Within B2GP-PLYP-D3(BJ)//ωB97X-D3(BJ), the gas-phase electron-impact dissociative ionization e + CoOBr2 → CoBr2⁺ + O + 2e (remark: not checked against measurements; a ground state's spin is unsure) is found to have a thermochemical threshold energy at 0 K of 11.19 eV.

Within HSE, the Te-vacancy pair (Te_Si–V_Si) in diamond cubic silicon [Fd-3m, No. 227] (charge state -1, total spin 1/2, point group approx. Cs) is found to have a net spin on all the Si atoms of 0.98 electrons and a net spin on all the Te atoms of 0.02 electrons.

gaseous MnF3⁻ (sextet, anion of: manganese trifluoride) was studied in ωB97X-D3(BJ), where its harmonic wavenumber (mode 1 of 6 in ascending order) equals 121 cm-1, its harmonic wavenumber (mode 2 of 6 in ascending order) equals 124 cm-1, its harmonic wavenumber (mode 3 of 6 in ascending order) equals 146 cm-1, its harmonic wavenumber (mode 4 of 6 in ascending order) equals 473 cm-1, its harmonic wavenumber (mode 5 of 6 in ascending order) equals 503 cm-1 and its harmonic wavenumber (mode 6 of 6 in ascending order) equals 504 cm-1.

Substitutional O (O_Al) in the off-centre configuration in Re2Al [I4/mmm, No. 139] was studied in PBEsol + defect scattering theory (remark: not checked against measurements), where its residual resistivity in the dilute limit (averaged over directions) equals 24.6 μΩ cm per at.%.

a free pair of neutral sodium and copper atoms (lowest electronic state found, head-on collision, vs. center-of-mass energy) was studied in scalar-relativistic Hartree-Fock (remark: not checked against measurements), where its distance of closest approach (at 1000 eV) equals 0.4262 Å and its distance of closest approach (at 3000 eV) equals 0.2813 Å.

An O atom (bonded to 1 In, 1 Ga and 2 Zn; 2.61 Å from the defect) at an O vacancy holding one H (charge +1; as H on metal; the missing O was bonded to 1 In, 2 Ga and 1 Zn; nearest metals Ga at 1.8 Å, Zn at 1.9 Å, In at 2.6 Å, Ga at 2.9 Å and Ga at 3.3 Å) in amorphous phase of In-Ga-Zn-O with 1:3:6 cation stoichiometry was studied in r²SCAN (remark: not checked against measurements; a learned potential made the glass; includes a lasting rearrangement of the glass; without the cell's charged background, about 0.2 eV higher per unit of positive charge; with the core hole its sign may differ), where its initial-state O 1s binding-energy shift (relative to its element's mean in the defect-free film) equals -0.37 eV and its initial-state O 1s binding-energy shift (relative to the same atom without the defect) equals -0.23 eV.

Within r2SCAN+rVV10, a single Co adatom on one layer of pseudomorphic Cu on Ru(0001) (remark: the added element's arrangement is assumed) is found to have a distance to the nearest Cu atom (at its lowest site) of 2.35 Å, a height above the clean surface's outermost atom (at its lowest site) of 1.68 Å, a Bader charge (at its lowest site) of 0.14 e, a magnitude of its Hirshfeld spin moment (at its lowest site) of 2.16 μB and an energy in the hcp hollow less that in the fcc hollow of 0.013 eV.

Within RPBE//rev-vdW-DF2, CH3NCH2 adsorbed on the (111) facet of CoSi2 with Si as the terminating layer (remark: the same calculation in rev-vdW-DF2 missed its lab check) is found to have an adsorption energy (negative if bound) of -0.54 eV and a formation energy (against CH4(g), NH3(g) and H2(g)) of 2.78 eV.